Computed values

Within rMS-RPBEl, a neutral Sb vacancy in Sr4Sb3 (space group I-43d) (28-atom cell, Sr-rich) is found to have a defect formation energy of -2.05 eV.
Within r2SCAN+D3(BJ), a neutral aluminum-on-indium antisite defect (AlIn) in InAlN2 (space group P3m1) (36-atom cell, from the pure elements) (remark: doubtful: it includes the strain energy of another functional's geometry) is found to have a defect formation energy of -3.30 eV.
A neutral zirconium-on-silver antisite defect (ZrAg) in Zr4Ag (space group I4/mmm) (25-atom cell, Zr-rich) was studied in r²SCAN, where its defect formation energy equals 1.25 eV.
A neutral native indium interstitial (In(i)) in In2Ga4N5As (space group P3) (36-atom cell, from the pure elements) was studied in MACE-MPA-0 (machine-learned potential), where its defect formation energy equals 5.30 eV.
Within r2SCAN+SOC, a neutral silver vacancy defect (VAg) in IrAgCu6 (space group P4/mmm) (32-atom cell, from the pure elements) (remark: doubtful: it includes the strain energy of another functional's geometry) is found to have a defect formation energy of 1.39 eV.
Within r2SCAN+rVV10, a neutral silicon vacancy defect (VSi) (site 2 of 2) in LuSi2NbO8 (space group I-4) (48-atom cell, from the pure elements) is found to have a defect formation energy of 14.13 eV.
A neutral N vacancy (next to 3 Nb and 3 Ti) in TiNbWN3 (space group P3m1) (24-atom cell, from the pure elements) was studied in SCAN (remark: doubtful: it includes the strain energy of another functional's geometry), where its defect formation energy equals 4.49 eV.
Within PET-OMAD-S (machine-learned potential), a neutral native yttrium interstitial (Y(i)) in BaYB12 (space group Fm-3m) (56-atom cell, from the pure elements) is found to have a defect formation energy of 2.90 eV.
Within SevenNet-l3i5 (machine-learned potential), a neutral copper-on-lithium antisite defect (CuLi) in LiSr2CuO4 (space group P4/mmm) (32-atom cell, from the pure elements) is found to have a defect formation energy of 1.95 eV.
Within DFT-LDA, a neutral selenium-on-zirconium antisite defect (SeZr) in WC-type ZrSe (space group P-6m2) (54-atom cell, Se-rich) (remark: doubtful: it includes the strain energy of another functional's geometry) is found to have a defect formation energy of 0.89 eV.
Within TM, a neutral platinum vacancy defect (Va(Pt)) in Hf2VPtN (space group P4/mmm) (30-atom cell, from the pure elements) (remark: doubtful: it includes the strain energy of another functional's geometry) is found to have a defect formation energy of 4.35 eV.
A neutral iridium vacancy defect (VIr) in ScIr2In (space group P4/mmm) (32-atom cell, from the pure elements) was studied in r²SCAN, where its defect formation energy equals 1.33 eV.
A neutral Sc interstitial in Sc2ZrS3 (space group P63/mmc) (36-atom cell, from the pure elements) was studied in PET-OMat-S (machine-learned potential), where its defect formation energy equals 3.27 eV.
Within HSE, a neutral native magnesium interstitial (Mg(i)) in Mg5Y3 (space group Cmmm) (32-atom cell, Y-rich) (remark: doubtful: it includes the strain energy of another functional's geometry) is found to have a defect formation energy of 1.68 eV.
Within SevenNet-0 (machine-learned potential), a neutral yttrium vacancy defect (VY) in YCuSi (space group P4/nmm) (24-atom cell, from the pure elements) is found to have a defect formation energy of 3.33 eV.
Within r²SCAN, a neutral nickel vacancy defect (VNi) in Sr2NiCuSb2 (space group P-6m2) (24-atom cell, from the pure elements) is found to have a defect formation energy of -0.07 eV.
Within r2SCAN+SOC, a neutral Nb vacancy (site 2 of 2) in Nb6O (space group C2/m) (28-atom cell, Nb-rich) (remark: doubtful: it includes the strain energy of another functional's geometry) is found to have a defect formation energy of 3.20 eV.
A neutral phosphorus vacancy defect (VP) in Ga4N3P (space group R3m) (32-atom cell, from the pure elements) was studied in GGA-PBEsol, where its defect formation energy equals 0.52 eV.
A neutral oxygen vacancy defect (VO) in Zr6N2O (space group Pnnm) (36-atom cell, from the pure elements) was studied in r2SCAN+D3(BJ)-ATM (remark: doubtful: it includes the strain energy of another functional's geometry), where its defect formation energy equals 5.83 eV.
A neutral zinc vacancy defect (VZn) (site 3 of 3) in Sr4Zn3Ga (space group Pmm2) (32-atom cell, from the pure elements) was studied in BEEF-vdW (remark: doubtful: it includes the strain energy of another functional's geometry), where its defect formation energy equals 0.71 eV.
A neutral manganese vacancy defect (VMn) (next to 8 Al and 4 Mn) in Mn4GaAl3 (space group Pmmm) (32-atom cell, from the pure elements) was studied in GGA-PBEsol, where its defect formation energy equals 1.27 eV.
A neutral cobalt vacancy defect (VCo) in HfCo2Ga (space group P6_3/mmc) (32-atom cell, from the pure elements) was studied in r²SCAN (remark: doubtful: the cells may be in different spin or electronic states, so their differences needn't come from the stated change), where its defect formation energy equals -0.68 eV.
Within r2SCAN+rVV10, a neutral selenium vacancy defect (VSe) (site 1 of 4) in Mn3Se4Te2 (space group P3m1) (36-atom cell, from the pure elements) (remark: doubtful: it includes the strain energy of another functional's geometry) is found to have a defect formation energy of 0.95 eV.
A neutral native molybdenum interstitial (Mo(i)) in MoCoGe4 (space group Pmc2_1) (24-atom cell, from the pure elements) was studied in GGA-PBEsol, where its defect formation energy equals 3.21 eV.
A neutral titanium vacancy defect (VTi) (site 1 of 2) in Ti3Ta3Si4 (space group C2) (30-atom cell, from the pure elements) was studied in r²SCAN, where its defect formation energy equals 4.00 eV.
A neutral oxygen vacancy defect (VO) (5-fold site) in Ni3O4 (space group Cmmm) (28-atom cell, O-rich) was studied in GGA-PBEsol (remark: doubtful: the cells may be in different spin or electronic states, so their differences needn't come from the stated change), where its defect formation energy equals 0.89 eV.
Within optB86b-vdW, a neutral calcium-on-bismuth antisite defect (CaBi) (site 2 of 2) in Ca8AuBi5 (space group I-4) (28-atom cell, from the pure elements) (remark: doubtful: it includes the strain energy of another functional's geometry) is found to have a defect formation energy of 3.14 eV.
Within r²SCAN, a neutral sulfur vacancy defect (VS) (site 1 of 2) in a sheet of HfTiSnS6 (36-atom cell, from the pure elements) (remark: doubtful: it includes the strain energy of another functional's geometry) is found to have a defect formation energy of 1.43 eV.
A neutral sulfur vacancy defect (VS) (site 2 of 2) in CsAcS2 (space group R3m) (28-atom cell, from the pure elements) was studied in SevenNet-l3i5 (machine-learned potential), where its defect formation energy equals 2.61 eV.
A neutral selenium vacancy defect (VSe) (site 2 of 4) in InGa7Se4S4 (space group Pm) (32-atom cell, from the pure elements) was studied in optB88-vdW (remark: doubtful: it includes the strain energy of another functional's geometry), where its defect formation energy equals 2.47 eV.
A neutral As vacancy (site 3 of 6) in In7As6Sb (space group P1) (28-atom cell, from the pure elements) was studied in HSE (remark: doubtful: it includes the strain energy of another functional's geometry), where its defect formation energy equals 2.79 eV.
Within DFT-LDA, a neutral cadmium vacancy defect (VCd) (site 1 of 2) in Cd2SnGeAs4 (space group I-4) (32-atom cell, from the pure elements) (remark: doubtful) is found to have a defect formation energy of 1.97 eV.